DFT results

- TiSSe, sheet: rev-vdW-DF2 average DOS within approximately ±0.4 eV of the Fermi level 0.244 states/eV per atom
- VMoN2 (P63/mmc): DFT (LDA) average DOS within approximately ±0.4 eV of the Fermi level 0.412 states/eV per atom
- GeSi4C (P3m1), neutral C vacancy, 24-atom cell: DFT-r2SCAN (remark: doubtful) average DOS within approximately ±0.4 eV of the Fermi level 0.139 states/eV per atom
- ordered Hf0.75Ti0.25C (Cmmm), substitutional Nb on the Hf site (site 2 of 2), 16.7% Nb doping: revTPSS average DOS within approximately ±0.4 eV of the Fermi level 0.184 states/eV per atom
- WTaTe4 (P-6m2), substitutional Sc on the W site, 11.1% Sc doping: rev-vdW-DF2 average DOS within approximately ±0.4 eV of the Fermi level 0.514 states/eV per atom
- HfPtSe3Te, substitutional P on the Te site (next to 1 Hf and 2 Pt) in a sheet, 16.7% P doping: revPBE average DOS within approximately ±0.4 eV of the Fermi level 0.161 states/eV per atom
- ordered Nb0.5Ta0.5Si (Pmm2): DFT-PBE average DOS within approximately ±0.4 eV of the Fermi level 0.402 states/eV per atom
- Sn3N2P2 (P2_1/m), substitutional Se on the P site (5-fold site), 1 in every 8 substituted: DFT-r2SCAN average DOS within approximately ±0.4 eV of the Fermi level 0.127 states/eV per atom
- PdTe2 (P-3m1), neutral O interstitial, 27-atom cell: LAK average DOS within approximately ±0.4 eV of the Fermi level 0.402 states/eV per atom
- CaHg (Cmmm), substitutional In on the Hg site, doped at 1 in 16, biaxially strained by +1% in the (110) plane: DFT-r2SCAN (remark: doubtful) average DOS within approximately ±0.4 eV of the Fermi level 0.558 states/eV per atom
- Ru3Rh2Al5 (C2/m): DFT-r2SCAN (remark: doubtful) average DOS within approximately ±0.4 eV of the Fermi level 0.396 states/eV per atom
- Al2Co (P-3m1): DFT-r2SCAN average DOS within approximately ±0.4 eV of the Fermi level 0.482 states/eV per atom, spin polarization around the Fermi energy -24.10 %, max. atomic spin moment ms 0.966 μ_B